Relaxed structures from a DFT study of these cases:
- W on Zn's site with added H near the interface of amorphous HfO2 on amorphous InGaZn4O7
- W on Zn's site near the interface of amorphous HfO2 on amorphous InGaZn4O7

They can include metastable forms and reference structures, such as a clean host or a free molecule. Learned potentials proposed many of the starting structures, and made any amorphous part.

A periodic cell (Ga11HHf40In11O157WZn43, charge +3, net moment 2 μB), relaxed in r2SCAN:
264
Lattice="11 0 0 0 11 0 0 0 26.5684" pbc="T T T"
O 4.348 8.566 0.055
O 2.9 6.41 0.607
O 10.877 7.093 0.574
In 1.467 2.54 0.826
O 6.7 8.966 0.945
O 9.675 9.49 0.897
Zn 0.093 10.798 1.097
Zn 7.303 7.13 1.154
O 6.156 5.561 1.305
O 1.849 9.971 1.283
Zn 5.888 1.776 1.414
Zn 2.829 8.349 1.392
O 1.224 4.479 1.457
O 5.136 10.972 1.5
In 7.937 10.496 1.609
Zn 4.396 6.003 1.935
O 10.854 1.574 2.014
Zn 3.284 0.057 2.083
Zn 10.153 7.923 2.214
O 7.784 1.431 2.326
O 2.619 1.861 2.431
O 5.408 3.243 2.542
Zn 5.474 9.17 2.57
O 8.911 4.123 2.651
Zn 6.936 4.364 2.67
Ga 9.291 2.355 2.768
O 8.407 7.251 2.809
O 4.168 7.8 2.808
Zn 1.464 5.164 3.206
O 3.449 5.407 3.572
O 7.028 9.941 3.601
Zn 0.987 1.844 3.707
In 3.747 3.208 3.707
O 0.122 6.513 3.652
O 10.273 9.167 3.911
O 4.015 10.576 3.927
In 9.08 5.686 4.117
Zn 5.803 0.287 4.364
O 1.733 3.515 4.422
Zn 8.197 8.651 4.442
O 9.972 1.878 4.503
O 7.119 4.888 4.584
Ga 3.624 7.039 4.555
O 2.203 8.355 4.603
Zn 10.165 10.944 4.68
Ga 0.415 7.955 4.777
O 5.05 2.093 5.022
O 1.303 0.305 5.089
Ga 2.784 10.049 5.121
Zn 6.408 3.379 5.46
O 5.09 7.425 5.606
O 8.309 7.18 5.707
Zn 1.101 4.645 5.913
O 10.109 4.954 5.874
Zn 6.541 6.181 5.993
Zn 9.61 3.061 6.095
O 8.942 10.412 6.093
O 2.456 6.049 6.219
O 6.064 10.895 6.375
O 0.136 7.928 6.6
Ga 1.216 1.323 6.66
O 7.811 2.442 6.723
Zn 5.459 9.01 6.651
Zn 4.731 1.353 6.768
O 3.432 9.562 6.809
Ga 7.746 0.537 6.905
O 5.497 4.572 6.896
O 0.475 2.96 6.962
In 9.549 6.524 7.334
Zn 10.177 9.547 7.313
O 2.91 1.183 7.403
Zn 3.785 5.24 7.43
Zn 2.123 7.617 7.422
O 0.246 0.183 7.775
O 7.838 5.445 8.123
O 6.451 8.332 8.275
In 6.716 3.626 8.4
Ga 2.821 10.502 8.393
O 5.286 2.049 8.534
O 7.823 0.3 8.731
Zn 0.659 3.897 8.739
O 10.821 5.655 8.837
O 3.624 6.838 8.762
O 9.534 8.43 8.845
O 1.841 8.976 8.808
O 2.646 4.111 8.872
Zn 3.379 2.343 9.232
Zn 4.697 8.355 9.293
Zn 5.876 0.52 9.529
Ga 0.313 0.921 9.475
In 6.774 6.42 9.586
O 4.337 10.263 9.552
In 7.774 9.34 9.716
O 2.124 0.723 9.84
O 10.667 2.566 9.815
O 5.391 4.875 10.096
In 0.31 9.011 10.09
Zn 8.301 1.368 10.445
O 7.412 3.11 10.448
In 3.356 5.503 10.371
Ga 10.252 5.993 10.524
O 10.264 10.779 10.474
O 6.07 7.977 10.777
O 8.409 6.168 11.026
O 4.088 2.051 11.149
O 6.995 10.938 11.058
O 0.218 7.366 11.322
Zn 5.613 3.317 11.357
In 3.49 10.933 11.487
H 9.603 8.378 11.55
Zn 8.408 4.266 11.672
O 10.413 4.588 11.745
O 8.763 8.86 11.697
Zn 10.712 2.65 11.759
O 2.264 4.628 12.008
O 1.742 9.782 11.977
O 3.67 6.887 12.119
Zn 2.648 2.702 12.284
Zn 2.016 7.922 12.32
Zn 9.603 10.697 12.288
O 9.081 1.579 12.354
Ga 5.191 7.909 12.407
O 4.835 9.687 12.634
Zn 8.181 7.263 12.719
O 0.988 1.837 12.92
Zn 6.491 10.764 12.898
Zn 0.639 5.291 13.096
O 5.154 3.957 13.178
Zn 3.562 5.141 13.445
O 6.418 7.027 13.501
O 3.536 0.663 13.623
O 8.195 4.09 13.61
Zn 1.566 10.911 13.692
O 6.5 1.583 13.785
Ga 8.253 2.239 13.948
O 1.276 7.008 13.89
O 10.06 9.73 13.886
Zn 6.461 5.012 14.037
O 9.614 6.867 14.124
O 2.905 3.108 14.304
O 7.187 9.607 14.333
O 10.885 4.235 14.645
Hf 4.738 2.22 14.652
W 10.908 8.222 14.677
Zn 4.278 10.166 14.674
Hf 1.081 2.612 14.935
O 1.66 9.251 14.926
O 4.402 8.277 14.999
O 9.332 1.447 15.245
O 3.224 5.64 15.25
O 1.121 0.729 15.501
Hf 9.252 5.139 15.473
Hf 8.655 10.274 15.49
O 7.296 5.885 15.592
Hf 6.489 7.842 15.586
Hf 2.634 7.502 15.753
O 4.715 0.722 16.052
O 5.087 3.706 16.054
O 8.103 3.661 16.234
O 0.598 7.308 16.273
O 8.358 8.375 16.295
O 10.49 9.492 16.281
O 7.434 0.476 16.503
O 1.752 3.336 16.714
Hf 3.354 4.601 17.012
O 5.542 6.681 17.05
O 5.857 9.21 17.026
Hf 1.321 10.406 17.052
O 9.634 5.89 17.302
O 2.829 9.04 17.259
Hf 8.661 1.995 17.361
Hf 6.549 4.825 17.404
O 3.02 6.521 17.646
Hf 5.785 0.187 17.687
Hf 10.108 7.862 17.681
O 10.2 0.786 18.015
O 1.999 0.891 18.112
O 10.116 3.339 18.104
Hf 4.519 8.079 18.158
Hf 0.916 2.468 18.541
O 4.826 4.414 18.468
O 7.513 3.307 18.608
O 0.253 9.476 18.654
O 7.608 0.662 18.895
O 7.516 5.983 18.855
O 8.731 8.743 18.94
O 4.723 9.994 18.977
O 2.321 3.989 19.056
O 5.102 1.605 19.187
Hf 9.139 4.805 19.305
O 0.39 7.024 19.308
Hf 9.396 10.669 19.621
O 5.546 7.538 19.819
Hf 4.155 3.296 20.073
Hf 1.616 5.628 20.239
Hf 7.618 7.683 20.278
O 10.945 4.484 20.395
Hf 1.071 8.779 20.387
O 0.695 1.913 20.454
Hf 7.213 2.089 20.524
Hf 4.336 0.045 20.581
O 2.714 7.493 20.619
O 2.398 10.319 20.59
O 9.088 1.287 20.812
O 8.561 3.725 20.863
O 9.006 6.416 20.898
O 5.819 3.545 21.095
O 10.87 10.358 21.067
O 3.325 1.727 21.198
O 3.332 4.844 21.27
O 8.326 9.594 21.28
O 6.186 0.495 21.354
Hf 10.24 2.82 21.625
Hf 4.614 7.445 21.681
Hf 1.578 0.701 21.907
O 4.674 9.507 21.902
O 6.688 7.995 22.139
O 10.956 8.013 22.061
O 1.198 5.85 22.307
O 5.597 5.919 22.586
O 7.443 2.386 22.738
Hf 9.9 6.135 22.731
Hf 6.577 10.034 22.692
O 1.383 3.065 22.779
O 10.76 1.099 22.943
Hf 9.885 9.861 22.862
Hf 6.376 4.102 23.043
O 1.573 9.71 23.069
O 10.132 4.108 23.193
Hf 2.673 4.461 23.164
O 3.517 7.416 23.379
O 8.052 5.48 23.461
Hf 1.501 7.666 23.481
O 4.453 3.463 23.611
O 8.245 10.795 23.63
O 8.918 8.027 23.652
O 2.313 0.96 23.838
Hf 6.989 7.104 24.127
O 5.65 0.573 24.228
O 6.077 8.922 24.484
Hf 0.414 2.36 24.561
O 10.914 6.71 24.561
Hf 7.629 1.47 24.652
O 2.335 5.691 24.752
O 10.681 9.68 24.776
Hf 4.019 1.839 24.867
Zn 9.057 4.072 24.946
O 7.125 3.563 25.024
O 9.455 2.053 25.071
Hf 1.8 10.375 25.096
O 5.531 6.05 25.209
O 2.026 8.346 25.329
Hf 3.838 7.094 25.449
O 2.311 2.984 25.456
O 10.908 4.067 25.735
Hf 9.802 8.105 25.708
O 3.616 0.014 25.803
O 8.093 7.095 25.907
O 0.771 0.896 26.065
Hf 5.514 10.157 26.088
O 7.211 0.387 26.34
Zn 5.867 4.375 26.327
O 5.019 2.598 26.383
Hf 1.017 5.635 26.384

A periodic cell (Ga11HHf40In11O157WZn43, charge +2, net moment 1 μB), relaxed in r2SCAN:
264
Lattice="11 0 0 0 11 0 0 0 26.5684" pbc="T T T"
O 4.365 8.587 0.125
O 10.899 7.111 0.569
O 2.91 6.474 0.665
In 1.536 2.513 0.802
O 6.745 8.97 0.939
O 9.707 9.507 0.888
Zn 7.324 7.118 1.145
Zn 0.156 10.793 1.069
O 6.173 5.546 1.302
Zn 5.906 1.785 1.415
O 1.311 4.453 1.461
Zn 2.852 8.364 1.477
O 1.85 9.96 1.51
O 5.17 10.974 1.526
In 7.978 10.51 1.597
O 10.9 1.586 1.993
Zn 4.43 6.026 1.955
Zn 3.329 0.048 2.155
Zn 10.176 7.954 2.2
O 7.825 1.446 2.301
O 2.669 1.866 2.436
O 5.455 3.232 2.578
O 8.942 4.13 2.643
Zn 5.536 9.157 2.569
Ga 9.335 2.362 2.744
Zn 6.97 4.371 2.671
O 8.435 7.261 2.788
O 4.244 7.796 2.866
Zn 1.507 5.165 3.205
O 3.486 5.408 3.592
O 0.159 6.509 3.63
O 7.077 9.96 3.597
Zn 1.022 1.845 3.684
In 3.779 3.213 3.715
O 10.299 9.169 3.906
O 4.055 10.572 3.994
In 9.099 5.707 4.1
Zn 5.842 0.28 4.371
O 1.766 3.514 4.42
O 10.001 1.877 4.486
Zn 8.251 8.69 4.459
O 7.149 4.888 4.598
Ga 3.652 7.027 4.605
O 2.238 8.356 4.568
Zn 10.203 10.943 4.698
Ga 0.454 7.954 4.75
O 5.077 2.074 5.022
O 1.328 0.3 5.066
Ga 2.796 10.032 5.151
Zn 6.429 3.368 5.433
O 8.341 7.193 5.67
O 5.115 7.387 5.673
O 10.119 4.961 5.838
Zn 1.113 4.685 5.891
Zn 9.631 3.071 6.074
Zn 6.593 6.155 6.06
O 8.98 10.387 6.101
O 2.459 6.089 6.218
O 6.087 10.877 6.383
Ga 1.254 1.349 6.618
O 0.172 7.928 6.564
O 7.833 2.431 6.714
Zn 5.471 9.001 6.664
Zn 4.744 1.332 6.764
Ga 7.783 0.516 6.904
O 0.525 2.991 6.902
O 5.436 4.508 6.856
O 3.38 9.487 6.857
In 9.554 6.564 7.306
O 2.927 1.129 7.369
Zn 3.785 5.287 7.422
Zn 10.299 9.566 7.357
Zn 2.083 7.696 7.491
O 0.195 0.296 7.707
O 7.729 5.505 7.97
O 6.482 8.352 8.267
In 6.674 3.649 8.375
Ga 2.765 10.472 8.433
O 5.297 2.035 8.523
O 7.831 0.292 8.728
Zn 0.705 3.855 8.689
O 10.726 5.521 8.723
O 9.526 8.375 8.748
O 3.582 6.907 8.752
O 1.57 9.104 8.822
O 2.675 4.134 8.863
Zn 3.405 2.361 9.235
Zn 4.755 8.347 9.293
Ga 0.366 0.906 9.444
Zn 5.887 0.508 9.521
O 4.332 10.242 9.532
In 6.863 6.422 9.596
In 7.824 9.337 9.73
O 2.178 0.792 9.821
O 10.733 2.565 9.798
O 5.4 4.916 10.028
In 0.079 8.891 10.303
Zn 8.336 1.393 10.406
O 7.456 3.158 10.39
In 3.31 5.572 10.357
O 10.294 10.832 10.426
Ga 10.408 5.903 10.462
O 6.14 7.983 10.75
O 8.553 6.147 10.931
O 0.8 7.032 10.929
O 4.164 2.064 11.131
O 6.999 10.993 11.055
Zn 5.653 3.372 11.318
O 8.971 8.882 11.467
In 3.556 10.944 11.474
Zn 8.501 4.278 11.642
Zn 10.789 2.613 11.741
O 10.508 4.561 11.748
O 2.372 4.602 12.005
O 1.838 9.813 11.957
O 3.804 6.88 12.085
Zn 9.48 10.644 12.199
O 9.121 1.606 12.299
Zn 2.751 2.696 12.318
Zn 2.127 7.939 12.26
Ga 5.308 7.916 12.412
Zn 8.433 7.426 12.583
O 4.902 9.688 12.607
H 10.979 8.32 12.752
O 1.065 1.868 12.937
Zn 6.541 10.776 12.904
O 5.242 3.983 13.147
Zn 0.742 5.331 13.068
Zn 3.671 5.189 13.398
O 6.613 7.077 13.425
O 3.612 0.687 13.582
O 8.275 4.113 13.574
Zn 1.611 10.977 13.643
O 6.578 1.597 13.782
O 1.444 7.005 13.842
Ga 8.324 2.264 13.892
Zn 6.56 5.085 13.943
O 10.026 9.953 13.903
O 9.625 6.904 14.115
O 2.985 3.116 14.347
W 0.001 8.386 14.448
O 7.195 9.637 14.365
O 10.97 4.27 14.636
Zn 4.323 10.148 14.649
Hf 4.821 2.218 14.655
O 4.456 8.238 14.928
O 1.718 9.325 14.879
Hf 1.158 2.652 14.955
O 9.361 1.511 15.237
O 3.32 5.635 15.206
Hf 9.335 5.255 15.377
O 1.185 0.772 15.515
Hf 8.687 10.302 15.512
O 7.31 5.88 15.566
Hf 6.535 7.832 15.559
Hf 2.627 7.477 15.676
O 4.766 0.705 16.013
O 5.14 3.701 16.041
O 0.57 7.329 16.107
O 8.219 3.76 16.231
O 8.384 8.386 16.313
O 10.506 9.591 16.284
O 7.504 0.512 16.577
O 1.796 3.331 16.781
Hf 3.398 4.609 16.95
O 5.872 9.2 17.013
Hf 1.374 10.363 16.995
O 5.592 6.659 17.051
O 9.659 5.928 17.242
O 2.899 9.03 17.154
Hf 8.712 2.094 17.263
Hf 6.604 4.762 17.38
Hf 10.133 7.9 17.543
O 3.023 6.522 17.572
Hf 5.799 0.162 17.703
O 10.158 0.832 18.114
Hf 4.535 8.051 18.107
O 1.967 0.819 18.163
O 10.149 3.436 18.199
O 7.21 2.922 18.357
O 4.78 4.397 18.459
Hf 0.878 2.394 18.571
O 0.385 9.312 18.593
O 7.583 5.833 18.847
O 7.441 0.327 19.025
O 8.801 8.64 18.966
O 4.685 9.963 18.979
O 5.053 1.565 19.215
O 2.191 3.959 19.22
Hf 9.443 5.112 19.288
O 0.198 6.735 19.288
Hf 9.277 10.622 19.606
O 5.527 7.48 19.811
Hf 4.119 3.311 20.073
Hf 7.127 2.027 20.345
Hf 7.585 7.692 20.295
Hf 1.594 5.589 20.368
Hf 1.046 8.795 20.408
O 0.507 2.016 20.514
O 8.539 3.672 20.472
Hf 4.289 0.03 20.577
O 2.632 7.46 20.619
O 2.338 10.326 20.621
O 8.933 1.174 20.815
O 10.807 4.665 20.863
O 8.89 6.426 21
O 10.799 10.331 21.039
O 3.229 1.74 21.103
O 5.81 3.46 21.107
O 3.412 4.899 21.314
O 8.252 9.539 21.28
O 6.085 0.558 21.45
Hf 9.917 2.769 21.651
Hf 4.612 7.373 21.681
Hf 1.506 0.783 21.868
O 4.654 9.454 21.864
O 10.945 7.909 22.026
O 6.638 7.976 22.159
O 1.304 5.829 22.445
O 5.666 5.879 22.62
Hf 10.023 5.965 22.646
O 7.768 2.517 22.679
Hf 6.54 10.032 22.691
O 1.531 3.071 22.862
Hf 9.873 9.818 22.873
O 10.75 1.116 22.984
Hf 6.45 4.065 23.001
O 1.444 9.684 23.011
Hf 2.783 4.47 23.249
O 10.171 3.96 23.302
O 3.524 7.376 23.383
O 8.146 5.455 23.496
Hf 1.496 7.661 23.49
O 4.545 3.427 23.622
O 8.244 10.824 23.576
O 2.453 0.874 23.719
O 8.878 8.12 23.702
Hf 7.023 7.086 24.11
O 5.683 0.59 24.24
Hf 0.387 2.457 24.541
O 10.91 6.709 24.534
O 6.059 8.911 24.502
Hf 7.692 1.457 24.655
O 10.68 9.694 24.79
Hf 4.049 1.81 24.859
O 2.391 5.683 24.854
O 7.097 3.53 25
Zn 9.029 4.106 25.014
Hf 1.795 10.411 24.989
O 9.459 2.064 25.182
O 5.536 6.085 25.238
O 2.072 8.406 25.302
O 2.326 2.957 25.421
Hf 3.853 7.14 25.481
Hf 9.801 8.101 25.688
O 3.612 -0.001 25.808
O 10.905 4.103 25.79
O 8.114 7.049 25.91
O 0.815 0.899 26.029
Hf 5.524 10.155 26.104
O 7.238 0.383 26.33
Zn 5.842 4.376 26.299
O 4.995 2.6 26.412
Hf 1.042 5.644 26.431

A periodic cell (Ga11HHf40In11O157WZn43, charge +1, net moment 2 μB), relaxed in r2SCAN:
264
Lattice="11 0 0 0 11 0 0 0 26.5684" pbc="T T T"
O 4.368 8.584 0.117
O 10.895 7.096 0.553
O 2.917 6.46 0.665
In 1.499 2.502 0.836
O 6.741 8.965 0.937
O 9.705 9.49 0.867
Zn 7.325 7.115 1.142
Zn 0.146 10.779 1.082
O 6.175 5.543 1.29
Zn 5.901 1.782 1.437
O 1.869 9.959 1.433
O 1.288 4.454 1.477
Zn 2.867 8.356 1.488
O 5.165 10.974 1.509
In 7.982 10.497 1.6
O 10.88 1.567 2.004
Zn 4.435 6.004 1.965
Zn 3.325 0.045 2.151
Zn 10.172 7.932 2.196
O 7.812 1.441 2.288
O 2.653 1.852 2.454
O 5.422 3.251 2.554
O 8.928 4.125 2.638
Zn 5.537 9.15 2.577
Zn 6.954 4.368 2.676
Ga 9.316 2.358 2.757
O 8.429 7.256 2.778
O 4.247 7.784 2.858
Zn 1.495 5.167 3.221
O 3.477 5.401 3.588
O 0.146 6.517 3.616
O 7.075 9.96 3.59
Zn 1.006 1.842 3.704
In 3.768 3.209 3.731
O 10.3 9.172 3.885
O 4.054 10.556 3.98
In 9.086 5.706 4.1
Zn 5.838 0.275 4.377
O 1.751 3.515 4.421
O 9.989 1.874 4.49
O 2.233 8.355 4.54
Zn 8.253 8.706 4.481
O 7.134 4.888 4.592
Ga 3.642 7.015 4.612
Ga 0.45 7.956 4.742
Zn 10.203 10.938 4.699
O 5.078 2.069 5.015
O 1.321 0.291 5.065
Ga 2.794 10.025 5.147
Zn 6.431 3.365 5.447
O 8.341 7.191 5.662
O 5.118 7.385 5.656
O 10.117 4.961 5.833
Zn 1.111 4.685 5.9
Zn 9.628 3.071 6.085
Zn 6.59 6.152 6.072
O 8.967 10.361 6.084
O 2.464 6.092 6.203
O 6.08 10.871 6.38
Ga 1.25 1.344 6.62
O 0.176 7.929 6.556
O 7.832 2.42 6.707
Zn 5.465 8.992 6.66
Zn 4.745 1.338 6.766
Ga 7.781 0.506 6.895
O 0.522 2.989 6.903
O 5.431 4.501 6.859
O 3.372 9.472 6.851
In 9.552 6.561 7.304
O 2.925 1.114 7.36
Zn 3.777 5.277 7.426
Zn 10.298 9.563 7.351
Zn 2.082 7.697 7.489
O 0.173 0.302 7.702
O 7.731 5.502 7.956
O 6.478 8.34 8.257
In 6.682 3.638 8.374
Ga 2.77 10.467 8.432
O 5.289 2.03 8.53
O 7.833 0.285 8.721
Zn 0.698 3.85 8.692
O 10.731 5.523 8.728
O 3.568 6.904 8.746
O 9.526 8.373 8.742
O 1.564 9.109 8.822
O 2.667 4.13 8.865
Zn 3.405 2.361 9.24
Zn 4.753 8.337 9.28
Ga 0.364 0.903 9.442
Zn 5.893 0.498 9.513
O 4.332 10.234 9.535
In 6.859 6.41 9.592
In 7.817 9.328 9.721
O 2.177 0.793 9.818
O 10.721 2.56 9.802
O 5.387 4.918 10.044
In 0.065 8.88 10.291
Zn 8.345 1.4 10.392
O 7.455 3.159 10.404
In 3.299 5.573 10.357
O 10.3 10.83 10.432
Ga 10.409 5.899 10.468
O 6.142 7.987 10.743
O 8.553 6.147 10.938
O 0.802 7.031 10.943
O 4.155 2.067 11.148
O 7.01 10.998 11.056
Zn 5.648 3.373 11.319
O 8.967 8.879 11.467
In 3.563 10.948 11.473
Zn 8.5 4.278 11.648
Zn 10.79 2.611 11.741
O 10.508 4.561 11.76
O 2.367 4.612 12.027
O 1.852 9.827 11.985
O 3.803 6.886 12.101
Zn 9.464 10.644 12.189
O 9.124 1.609 12.307
Zn 2.745 2.709 12.324
Zn 2.126 7.947 12.261
Ga 5.311 7.92 12.396
Zn 8.43 7.421 12.578
O 4.904 9.69 12.623
H 10.979 8.331 12.758
Zn 6.546 10.78 12.898
O 1.065 1.88 12.953
Zn 0.745 5.342 13.072
O 5.243 3.977 13.163
Zn 3.684 5.205 13.395
O 6.603 7.084 13.434
O 3.622 0.696 13.602
O 8.284 4.122 13.594
Zn 1.622 10.985 13.651
O 6.586 1.595 13.798
Ga 8.329 2.269 13.89
Zn 6.564 5.09 13.939
O 1.438 7.02 13.856
O 10.013 9.958 13.901
O 9.621 6.915 14.123
O 2.985 3.121 14.374
O 7.173 9.641 14.378
W 10.995 8.398 14.451
Zn 4.333 10.151 14.647
Hf 4.823 2.218 14.655
O 10.973 4.286 14.655
O 1.709 9.336 14.903
Hf 1.154 2.66 14.96
O 4.441 8.249 14.973
O 9.36 1.522 15.246
O 3.317 5.645 15.206
Hf 9.335 5.266 15.384
O 1.181 0.781 15.525
Hf 8.676 10.309 15.504
O 7.308 5.886 15.573
Hf 6.525 7.833 15.562
Hf 2.612 7.48 15.689
O 4.775 0.714 16.028
O 5.147 3.706 16.045
O 0.555 7.337 16.12
O 8.224 3.774 16.252
O 8.379 8.389 16.311
O 10.492 9.604 16.283
O 7.508 0.516 16.584
O 1.79 3.34 16.794
Hf 3.402 4.604 16.937
O 5.874 9.197 17.026
Hf 1.359 10.374 17.001
O 5.585 6.655 17.057
O 2.864 9.021 17.193
Hf 8.714 2.099 17.267
O 9.655 5.939 17.262
Hf 6.599 4.762 17.382
Hf 10.113 7.917 17.538
O 3.016 6.508 17.579
Hf 5.804 0.161 17.707
O 10.168 0.849 18.116
Hf 4.525 8.05 18.109
O 1.972 0.827 18.166
O 10.149 3.442 18.208
O 7.21 2.92 18.365
O 4.776 4.388 18.46
Hf 0.879 2.398 18.576
O 0.326 9.36 18.603
O 7.571 5.832 18.859
O 7.452 0.325 19.028
O 8.777 8.646 18.959
O 4.686 9.96 18.978
O 5.049 1.561 19.218
O 2.195 3.947 19.238
Hf 9.43 5.109 19.295
O 0.231 6.793 19.305
Hf 9.295 10.619 19.599
O 5.527 7.481 19.807
Hf 4.123 3.303 20.071
Hf 1.609 5.604 20.348
Hf 7.581 7.692 20.294
Hf 7.134 2.02 20.35
Hf 1.037 8.779 20.386
O 0.53 2.018 20.527
O 8.538 3.677 20.478
Hf 4.286 0.02 20.575
O 2.65 7.479 20.592
O 2.334 10.318 20.595
O 8.949 1.175 20.803
O 10.82 4.673 20.842
O 8.908 6.439 20.989
O 10.811 10.333 21.049
O 3.237 1.727 21.129
O 5.811 3.451 21.109
O 3.449 4.952 21.276
O 8.263 9.537 21.28
O 6.087 0.548 21.442
Hf 9.931 2.768 21.649
Hf 4.61 7.365 21.669
Hf 1.511 0.754 21.867
O 4.642 9.451 21.871
O 10.947 7.941 22.033
O 6.632 7.98 22.152
O 1.315 5.865 22.416
O 5.673 5.872 22.609
Hf 10.037 5.966 22.64
O 7.772 2.507 22.668
Hf 6.526 10.037 22.702
O 1.59 3.153 22.902
Hf 9.85 9.81 22.857
O 10.761 1.145 22.96
Hf 6.471 4.062 22.998
O 1.528 9.7 23.019
Hf 2.843 4.548 23.221
O 10.191 3.97 23.284
O 3.517 7.325 23.373
O 8.153 5.455 23.473
Hf 1.496 7.686 23.49
O 4.562 3.439 23.63
O 8.241 10.823 23.57
O 8.869 8.116 23.693
O 2.364 0.937 23.766
Hf 7.022 7.078 24.1
O 5.69 0.582 24.226
Hf 0.452 2.441 24.532
O 10.911 6.703 24.517
O 6.057 8.9 24.498
Hf 7.703 1.455 24.663
O 10.699 9.662 24.752
Hf 4.043 1.83 24.867
O 2.395 5.664 24.864
O 7.131 3.535 24.993
Zn 9.066 4.081 25
Hf 1.802 10.408 25.02
O 9.487 2.052 25.141
O 5.536 6.073 25.223
O 2.081 8.389 25.304
O 2.353 2.928 25.51
Hf 3.853 7.13 25.488
Hf 9.8 8.09 25.68
O 10.931 4.08 25.781
O 3.628 10.994 25.775
O 8.112 7.043 25.898
O 0.796 0.88 26.039
Hf 5.534 10.152 26.101
O 7.265 0.355 26.314
Zn 5.868 4.371 26.296
O 5.053 2.577 26.389
Hf 1.051 5.627 26.439
